Computed values

Compound; Symmetry; Case; Functional; Remark; Result
fcc Ir; Fm-3m; Co migration by the vacancy mechanism, path: the lowest for long-range travel, on Ir's site, paired with a vacancy of Ir; r2SCAN; -; migration energy barrier 2.23 eV
amorphous In-Ga-Zn oxide (In:Ga:Zn = 2:1:2); -; "In atom (neighbours O at 2.07, 2.07, 2.13, 2.18 and 2.20 Å; nearest metal Zn at 3.08 Å), defect-free, quenched sample 4"; LAK ΔSCF on r²SCAN geometries; "not checked against measurements; a learned potential made the glass"; ΔBE(In 3d) relative to the In mean in the defect-free film 0.22 eV
free-standing wz-AlN(0001) (bulk space group P6_3mc, thickness of 5 cation layers); -; bare, faces named by its polarization as cut; LDA on r²SCAN+rVV10 geometries; "not checked against measurements; the film left that phase as it relaxed, and what it became depends on the search"; "slab energy in excess of the bulk crystal divided by the total area of both surfaces 2.598 J/m2; energy referenced to the bulk hexagonal wurtzite (P63mc) crystal 540.4 meV per cation; ΔE_vac (P+ surface minus P− surface) -0.04 eV"
amorphous HfO2 with 6.7 OH per nm²; -; reaction MoCl5 → MoCl4* + Cl*, 1.19 nm² cell; r²SCAN+rVV10; "one patch of a glass that a learned potential made; other bonds change too"; "d_TS(Mo–O) of the bond formed in the reaction 1.74 angstrom; d_TS(Cl–Hf) of the bond formed in the reaction 3.58 angstrom; d_TS(Mo–Cl) of the bond cleaved in the reaction 2.70 angstrom; TS imaginary frequency (lower bound) 43 cm^-1; ZPE correction to the transition-state energy, relative to the separated reactants 0.04 eV"
MnP-type nickel monosilicide; -; migration of the Mo_Ni–v_Ni pair, path: the lowest for long-range travel along one line; PBEsol; "a rival form or path lies close; not checked against measurements"; "migration volume (positive if pressure raises the barrier) 9.4 Å3; ∂E_m/∂ε_biax in the (001) plane, tensile strain positive 0 meV/%; change in migration barrier per unit tensile strain, uniaxial stress along [100] 18 meV/%"
anatase TiO2 with 2 Sc for Ti and 2 interstitial Li in 8 formula units; -; lowest arrangement found, stress-free, space group P-1; r²SCAN+rVV10; "not checked against measurements; functionals give different space groups"; "effective coordination number (ECoN) of Ti 5.6; maximum displacement of titanium atoms from their ideal sites 0.10 angstrom; maximum displacement of oxygen atoms from their ideal sites 0.26 angstrom; average length of the bonds to lithium 1.951 angstrom; shortest Li–X bond (X = any bonded atom) 1.920 angstrom; effective coordination number (ECoN) of Li 4.5"
N-for-O substitution in amorphous Ga-Zn oxide with 1 Ga to every 2 Zn; -; on the site of a host O formerly bound to Zn (1.95 Å), Zn (1.97 Å), Zn (2.00 Å) and Zn (2.02 Å); r2SCAN; "a learned potential made the glass; not checked against measurements, and a related check on crystals missed; one site in one model"; trap level E_t − E_v (-/+) 0.74 eV
Si(100)-(2×1) slab with one OH at the same end of every dimer in a row and one H at the opposite end; -; "O atom (in CH4O2S, which has no bond to the surface; bonded to S) of reacted MeSO3H (split into CH4O2S (with no bond to the surface) and O (on Si)), areal coverage of 0.85 per square nanometer"; PBEsol ΔSCF on r²SCAN+rVV10 geometries; "its lab check passed, but had no case like this; other products may be lower"; O 1s core ionization energy (relative to the vacuum level of the surface with no adsorbate, calibrated using one experimental peak) 535.44 eV
GaN(10-10), with one OH on each top Ga and one H on each top N; -; "surface N atom (bonded to H and 3 Ga; donating an H bond to O; 1.7 Å below the surface's top heavy atom; one of 6 alike)"; r²SCAN on r²SCAN+rVV10 geometries; -; "ground-state Bader charge of N -1.52 e; Bader charge on core-ionised N, counting the hole's positive charge -1.34 e"
gaseous AsCl2(NHtBu); -; name: (tert-butylamino)dichloroarsine; B2GP-PLYP-D3(BJ)//ωB97X-D3(BJ); "not checked against measurements; the ion is at best metastable"; adiabatic ionization energy 8.64 eV
(2×2)-O_hcp/Ru(0001) at θ_O = 0.25; -; Cl atom (bonded to Ta, and to 2 Ru of the surface) of intact adsorbed TaCl5, areal coverage of 0.99 per square nanometer; RPBE ΔSCF on r²SCAN+rVV10 geometries; its lab check passed, but had no case like this; Cl 2p3/2 binding energy (referenced to the Fermi level, calibrated to one measured line) 198.89 eV
Mo substituting for Ta in amorphous Ru37Ta37N26; -; site-averaged; RPBE on r²SCAN geometries; "not checked against measurements; a learned potential made the glass; only 2 sites gave a value; sites were chosen for an easy hop of the host's atom"; vacancy-mediated migration barrier into an adjacent Ta vacancy 1.55 eV
a free-standing (100) film of 6 cation layers cut from antipolar orthorhombic (Pbca) Hf0.5Zr0.5O2; -; indexed on a 10.0 × 5.2 × 5.1 Å cell, Hf and Zr in alternate planes, with 3 H2O taken up on each face per 27 Å² cell; PBEsol on r²SCAN+rVV10 geometries; the same calculation in r2SCAN+rVV10 missed its lab check; "surface energy (mean of both faces, relative to the crystal and free H2O at 0 K) -0.5 J/m2; E_ads per H2O on the clean slab (negative if exothermic) -1.311 eV"
TiCl4 over fluorinated c-In2O3(111) (bixbyite, 3.4 F_br per nm²); -; molecularly adsorbed at 0.56 per nm²; rev-vdW-DF2//r²SCAN+rVV10; "not checked against measurements; a bond of the surface opens"; E_ad (negative values indicate attraction to the surface) -1.55 eV
gas-phase dissociation ZnMe2(NMe3) → ZnMe(NMe3) + CH3; -; -; r²SCAN-D4//ωB97X-D3(BJ); not checked against measurements; bond strength (BDE, 0 K) 2.93 eV
O-site N dopant in amorphous InGaZnO (In/Ga/Zn = 2/1/1); -; O site, originally CN = 3 with r(O–In) = 2.02, 2.06, 2.12 Å, E_C − E_F = 0, w.r.t. ½N2 and ½O2; HSE06; "a learned potential made the glass; not checked against measurements, and a related check on crystals missed; one site in one model"; "formation energy in charge state +1 5.13 eV; formation energy in charge state -1 4.20 eV"
face-centered cubic elemental rhodium; -; single-crystalline, specularity parameter p = 0, average over crystal orientations; RPBE + a Boltzmann size-effect model; not checked against measurements; "square-wire resistivity at 295 K and 5 nm linewidth 11.4 μΩ-cm; square-wire resistivity at 295 K and 10 nm linewidth 8.10 μΩ-cm; square-wire resistivity at 295 K and 20 nm linewidth 6.45 μΩ-cm; square-wire resistivity at 295 K and 50 nm linewidth 5.52 μΩ-cm"
encounter complex for gas-phase conversion of Nb(CH3)3Cl2 and AlH3 into NbH(CH3)3Cl and AlH2Cl by ligand exchange; -; singlet spin state; ωB97X-D3(BJ); -; "entropy change from the isolated reactants at 298 K and 1 bar -161.6 J/(mol K); r(Nb–Al) for the extra bond linking the two reactants 2.82 angstrom; Nb–Al Mayer BO (additional inter-reactant bond) 0.36; r(C–Al) for the extra bond linking the two reactants 2.09 angstrom; C–Al Mayer BO (additional inter-reactant bond) 0.57; net Hirshfeld charge on the first reactant moiety 0.11 e"
β-Si3N4; P63/m; Ga on Si's site, charge 0, spin 1/2, about Cs symmetry, nucleus: Si with 4 N at 1.69 to 1.75 Å, 4.45 Å from the atom with the most spin, mean of 2 alike; r²SCAN on HSE06 geometries; the isotropic part lacks core polarization; "isotropic ²⁹Si hyperfine parameter A_iso 1.53 MHz; b(²⁹Si) (A∥ = a + 2b) -0.12 MHz"
amorphous InGaZnO4; -; "In atom (neighbours O at 2.10, 2.11, 2.12, 2.14, 2.15 and 2.51 Å; nearest metal Zn at 3.09 Å; 3.1 Å from the defect) at interstitial H (charge +1; as a hydroxyl; nearest metals In at 2.5 Å, In at 2.7 Å, Ga at 2.7 Å, Ga at 2.9 Å and In at 3.1 Å)"; LAK ΔSCF on r²SCAN geometries; "not checked against measurements; a learned potential made the glass; without the cell's charged background, about 0.2 eV higher per unit of positive charge"; ΔBE(In 3d) relative to the In mean in the defect-free film 0.04 eV
the reaction NH2NH* → NH2N* + H* on Mo(110); -; -; harmonic transition-state theory on optB88-vdW//rev-vdW-DF2; the same calculation in rev-vdW-DF2 missed its lab check on barriers; "decadic logarithm of the forward rate coefficient in s⁻¹ at 200 °C 3.7; decadic logarithm of the forward rate coefficient in s⁻¹ at 300 °C 5.5; decadic logarithm of the forward rate coefficient in s⁻¹ at 400 °C 6.7; log10(k_rev/s⁻¹) at 300 °C, per site at unit coverages -1.4"
reaction Al(N(CH3)2)2(dmap)* → Al(N(CH3)2)2* + dmap* on Al/Ni-terminated NiAl(110); -; dmap: 1-dimethylamino-2-propoxide; r²SCAN+rVV10//rev-vdW-DF2; this method puts whole depositions too far uphill; reaction energy with each species adsorbed separately 0.39 eV
model native oxide of Cu: Cu2O(100), bridging OH coverage 5.6 per nm²; -; "reaction O-H* + HfCl4 → O-HfCl3* + HCl at a full inhibitor layer of (dimethylamino)trimethylsilane (bound by SiMe3(NMe2) + H* → SiC3H9* + C2H7N; 2.8 per nm²), less one molecule per cell,, 1.43 nm² supercell, gas pressure 10 Pa"; transition-state theory on HSE06-D3(BJ)//r²SCAN+rVV10; "not checked against measurements; with estimated vibrations"; "Arrhenius activation energy for reaction from the adsorbed state (250 °C) 0.99 eV; log k (base 10, k in s⁻¹) for the surface reaction from the adsorbed state at 250 °C 3.6; log10 k_r (reverse reaction, k_r in s⁻¹) at 250 °C 11.0; log10 of the reaction probability per surface collision at 250 °C 0.0"
Mo2N; I41/amd; Si migration by the vacancy mechanism, on Mo's site, paired with a vacancy of Mo, rich limits set by the pure elements or spontaneous vacancies, ignoring other compounds; PBEsol on r²SCAN geometries; "the same calculation in r2SCAN missed its lab check; the host's order may not be its lowest; the perfect host can distort, which makes this less sure; may not be converged with the cell's size; diffusion in real samples may be far faster"; "activation energy of diffusion with equilibrium vacancies, Mo-rich 2.75 eV; activation energy of diffusion with equilibrium vacancies, N-rich 2.45 eV"